Calculated properties

| Compound | Case | Theory | Remark | Result |
|---|---|---|---|---|
| amorphous ternary oxide containing gallium and zinc in a mole ratio of 1 to 5 | Zn atom (bonded to 4 O; 3.47 Å from the defect) at an O vacancy holding one H (charge +1; as H on metal; the missing O was bonded to 1 Ga and 2 Zn; nearest metals Ga at 1.7 Å, Zn at 1.9 Å, Zn at 2.1 Å, Ga at 3.2 Å and Zn at 3.2 Å) | DFT-r2SCAN | such values missed their lab check; a learned potential made the glass | C_Q (e²qQ/h) of ⁶⁷Zn -16.5 MHz; η (EFG) 0.87 |
| amorphous In-Ga-Zn oxide (In:Ga:Zn = 2:1:3) | Zn atom (bonded to 4 O at 1.85 to 2.06 Å), defect-free, quenched sample 6 | r²SCAN with semicore states | such values missed their lab check; a learned potential made the glass | C_Q (e²qQ/h) of ⁶⁷Zn -29.1 MHz |
| amorphous ternary oxide containing gallium and zinc in a mole ratio of 1 to 2 | Zn atom (neighbours O at 1.97, 2.02, 2.13 and 2.24 Å; H at 1.64 Å; nearest metal Zn at 2.57 Å; 1.64 Å from the defect) at interstitial H (charge -1; as H on metal; nearest metals Zn at 1.6 Å, Zn at 1.7 Å, Zn at 2.3 Å, Zn at 2.5 Å and Ga at 2.9 Å) | HSE06 on r²SCAN geometries | such values missed their lab check; a learned potential made the glass; usually not the lowest form at this charge | C_Q (e²qQ/h) of ⁶⁷Zn -14.8 MHz; η (EFG) 0.39 |
| amorphous ternary oxide containing gallium and zinc in a mole ratio of 1 to 1 | Zn atom (bonded to 4 O; 3.63 Å from the defect) at an O vacancy holding two H (charge 0; as two H on metals; the missing O was bonded to 2 Ga and 1 Zn; nearest metals Ga at 1.7 Å, Ga at 2.9 Å, Ga at 3.1 Å, Zn at 3.6 Å and Ga at 3.7 Å) | LAK on r²SCAN geometries | such values missed their lab check; a learned potential made the glass; includes a lasting rearrangement of the glass | C_Q (e²qQ/h) of ⁶⁷Zn 23.7 MHz |
| amorphous In-Ga-Zn oxide (In:Ga:Zn = 2:1:2) | Zn atom (bonded to 4 O; 2.69 Å from the defect) at interstitial H (charge -1; as a hydroxyl; nearest metals Zn at 2.4 Å, In at 2.5 Å, Zn at 2.7 Å, In at 2.9 Å and In at 3.0 Å) | HSE06 on r²SCAN geometries | such values missed their lab check; a learned potential made the glass; it may ionize in a larger cell; metals trap two of the electrons, and in HSE06 such forms are almost never as stable as charge +1 | C_Q (e²qQ/h) of ⁶⁷Zn -20.6 MHz |
| amorphous ternary oxide containing indium and zinc in a mole ratio of 1 to 5 | Zn atom (bonded to 3 O and 1 H; to 3 O without the defect; 1.70 Å from the defect) at an O vacancy with one H 2.2 Å away (charge -1; as H on metal; the missing O was bonded to 4 Zn; the metals nearest to the vacant site are Zn at 1.6 Å, Zn at 1.6 Å, Zn at 1.9 Å, Zn at 2.3 Å and Zn at 3.4 Å) | LAK on r²SCAN geometries | such values missed their lab check; a learned potential made the glass; it may ionize in a larger cell; metals trap two of the electrons, and in HSE06 such forms are almost never as stable as charge +1 | C_Q (e²qQ/h) of ⁶⁷Zn 34.2 MHz |
| In-Ga-Zn oxide (amorphous, 1:3:6 metal atomic ratio) | Zn atom (neighbours O at 1.90, 1.92, 2.00 and 2.13 Å; nearest metal Zn at 2.78 Å; 2.34 Å from the defect) at an O vacancy (charge +2; the missing O was bonded to 1 Ga and 2 Zn; nearest metals Zn at 2.3 Å, Zn at 2.4 Å, Ga at 2.5 Å, Zn at 2.9 Å and Ga at 3.0 Å) | LAK on r²SCAN geometries | such values missed their lab check; a learned potential made the glass; the sign means little, as η is near 1 | C_Q (e²qQ/h) of ⁶⁷Zn 28.5 MHz; η (EFG) 1 |
| InGaZnO4 (amorphous) | Zn atom (bonded to 4 O; 3.31 Å from the defect) at an O vacancy with one H 4.0 Å away (charge -1; as H on metal; the missing O was bonded to 1 In, 1 Ga and 1 Zn; the metals nearest to the vacant site are Ga at 1.4 Å, In at 1.7 Å, Zn at 2.2 Å, Zn at 3.3 Å and In at 3.5 Å) | HSE06 on r²SCAN geometries | such values missed their lab check; a learned potential made the glass; metals trap two of the electrons, and in HSE06 such forms are almost never as stable as charge +1 | C_Q (e²qQ/h) of ⁶⁷Zn 17.6 MHz |
| amorphous ternary oxide containing indium and zinc in a mole ratio of 1 to 2 | Zn atom (bonded to 4 O; 3.66 Å from the defect) at an O vacancy with one H 4.2 Å away (charge -1; as H on metal; the missing O was bonded to 2 In and 2 Zn; the metals nearest to the vacant site are In at 1.6 Å, Zn at 2.0 Å, Zn at 2.5 Å, In at 3.1 Å and Zn at 3.3 Å) | LAK on r²SCAN geometries | such values missed their lab check; a learned potential made the glass; it may ionize in a larger cell; metals trap two of the electrons, and in HSE06 such forms are almost never as stable as charge +1; the sign means little, as η is near 1 | C_Q (e²qQ/h) of ⁶⁷Zn 22.2 MHz |
| In-Ga-Zn oxide (amorphous, 3:2:1 metal atomic ratio) | Zn atom (bonded to 5 O at 1.96 to 2.20 Å), defect-free, melt-quenched sample 6 | r²SCAN with semicore states | such values missed their lab check; a learned potential made the glass | C_Q (e²qQ/h) of ⁶⁷Zn 31.1 MHz |
| amorphous ternary oxide containing indium and zinc in a mole ratio of 1 to 3 | Zn atom (bonded to 4 O; 3.96 Å from the defect) at interstitial H (charge -1; as a hydroxyl; nearest metals Zn at 2.4 Å, Zn at 2.9 Å, In at 2.9 Å, Zn at 2.9 Å and In at 3.0 Å) | LAK on r²SCAN geometries | such values missed their lab check; a learned potential made the glass; it may ionize in a larger cell; metals trap two of the electrons, and in HSE06 such forms are almost never as stable as charge +1; includes a lasting rearrangement of the glass; the sign means little, as η is near 1 | C_Q (e²qQ/h) of ⁶⁷Zn -17.1 MHz |
| In-Ga-Zn oxide (amorphous, 1:3:2 metal atomic ratio) | Zn atom (bonded to 4 O; 2.69 Å from the defect) at an O vacancy holding two H (charge +2; as one H on metal and a hydroxyl; the missing O was bonded to 2 Ga and 2 Zn; nearest metals Zn at 1.5 Å, Ga at 1.9 Å, Zn at 2.2 Å, Ga at 2.3 Å and Ga at 3.3 Å) | LAK on r²SCAN geometries | such values missed their lab check; a learned potential made the glass | C_Q (e²qQ/h) of ⁶⁷Zn 31.3 MHz |